Simulation summary

crystal	space group	case	theory	remark	result
amorphous SiO$_2$ surface bearing 4.1 OH groups per nm²	-	reaction O-H* + HfCl4 → O-HfCl3* + HCl at a full inhibitor layer of butanoic acid (bound by nPrCOOH + OH* → C4H7O2* + H2O; 3.4 per nm²), less one molecule per cell,, 1.45 nm² periodic slab model	r2SCAN+rVV10	not checked against measurements; one patch of a glass that a learned potential made; the slab has a lower form	E(adsorbed products) − E(separated reactants) -1.18 eV
Ru(0001), with a quarter layer of O in hcp hollows (2×2)	-	surface O atom (bonded to Ru, and to P of the adsorbate; 0.9 Å above the adsorbate-free surface's top heavy atom) beside reacted PCl3 (split into ClP (on O and Ru) and 2 × Cl (on Ru)), coverage 0.99 per nm²	r2SCAN+rVV10	other products may be lower	bond length d(O-Ru) 2.13 Å; distance from surface O to the bonded P atom of the adsorbate 1.56 Å
monoclinic gallium(III) oxide	-	$\mathrm{Mg_{Ga}}$, 6-fold O-coordinated Ga site, mean distance 2.00 Å, total magnetic moment 1 μB for q = 0 and 0 μB for q = -1	r²SCAN	the host also self-traps holes; this level is far from its measurements; such energies were too low in their lab check	Franck-Condon photoionization energy for hole release from charge 0 0.68 eV
loss of one O atom from adsorbed HCOOH to the Mo(110) surface, leaving CHOH* and O*, at a fluorine precoverage of 7.1 atoms per nm²	-	periodic surface cell of 1.12 square nanometres	RPBE//rev-vdW-DF2	the layer rearranges into a higher form than its reference, and a lower one may exist; the barrier may be too high, as the path starts above the reactants' lowest state	transition-state energy relative to the adsorbed reactant 0.22 eV; reverse reaction barrier with respect to separately adsorbed products 0.80 eV
free-standing brookite TiO$_2$ nanosheet with (001) faces and 6 cation layers	-	top and bottom surfaces each with 2 additional O bonded as peroxide per 50 Å² in-plane cell, indices in the 9.2 × 5.4 × 5.1 Å basis	r2SCAN+rVV10	not checked against measurements; the k-mesh can miss a band edge	ionisation potential referenced to the higher of the two faces' vacuum levels 6.87 eV; ionisation potential referenced to the lower of the two faces' vacuum levels 6.78 eV; electron affinity χ on the side with the higher vacuum level 4.97 eV; electron affinity (EA) on the lower-vacuum-level side 4.89 eV; theoretical energy band gap (counting any surface states) 1.89 eV
arsenic selenide	C2/m	$\mathrm{Cr_{As}}$, Wyckoff 4i, first shell of 6 Se, mean neighbour distance 2.68 Å, at the chemical-potential limit most favourable to the defect (Cr: -1.87 eV, As: 0 eV, zero = pure element)	r2SCAN+rVV10 with HSE06 band edges	not checked against measurements	defect formation energy ΔH$_D$,q (q = 0, E$_F$ = E$_V$) -0.10 eV; midgap formation energy -0.10 eV
amorphous In-Ga-Zn oxide (In:Ga:Zn = 1:1:2)	-	O atom (bonded to 2 In and 1 Ga; 3.17 Å from the defect) at an O vacancy (charge 0; the missing O was bonded to 1 In, 1 Ga and 2 Zn; nearest metals Zn at 1.8 Å, Ga at 2.1 Å, In at 2.5 Å, Zn at 2.6 Å and Zn at 2.9 Å)	r²SCAN	such values missed their lab check; a learned potential made the glass	¹⁷O quadrupolar coupling constant C_Q 3.64 MHz; electric field gradient asymmetry parameter 0.62
an adlayer of AlF on Al/Co-terminated CoAl(110)	-	0.91 nm² cell	r2SCAN+rVV10//rev-vdW-DF2	not checked against measurements; lies above a mixture of thinner and denser layers in rev-vdW-DF2; the energy of spin polarization is rev-vdW-DF2's; the program warned about an electronic state; the slab's lower magnetic state isn't used	adsorption energy per adsorbate averaged over the adlayer, 4.4 per square nanometre, negative if bound -3.51 eV
gas-phase dissociative electron attachment e⁻ + MeSH → CH3⁻ + SH	-	parent molecule: methanethiol	ωB97M-V//ωB97X-D3(BJ)	not checked against measurements	E$_{th}$ (thermochemical, 0 K) 3.11 eV
initially bare α-MoO3(010), after adsorbing 7.0 HF per nm²	-	1.29 nm² cell	r2SCAN+rVV10	a rebuilt layer, which a real surface needn't reach; the slab may be too thin	pre-modification mean Bader charge of surface O that becomes bonded to 1 added H -1.13 e; avg. Bader partial charge, surface O carrying 1 added H, after modification -1.17 e; initial mean bond distance to back-bonded Mo neighbors, intact bonds, for surface O that takes up 1 added H 1.940 Å; d$_{bb}$(O–Mo), mean over intact back bonds, after modification, surface O bonded to 1 added H 1.927 Å
polar o-HfO$_2$ co-doped with cation-site Y (6.25%) and anion-site F (3.12%)	-	0 GPa, Hf$_{30}$Y$_2$O$_{62}$F$_2$ quasirandom supercell, single configuration, single domain, 1-axis on the long axis, 3-axis on the polarization vector as defined from cubic fluorite	LDA	not checked against measurements	C11 413 GPa; C22 405 GPa; C33 393 GPa; C23 139 GPa; C13 132 GPa; C12 168 GPa
a-InGaZnO$_4$ cooled at a rate of 3 × 10¹² K/s	-	O atom (bonded to 1 In, 2 Ga and 1 Zn at 1.91 to 2.13 Å), pristine, quenched model 1	LAK on r2SCAN geometries	such values missed their lab check; a learned potential made the glass; the sign means little, as η is near 1	¹⁷O quadrupolar coupling constant C_Q 2.99 MHz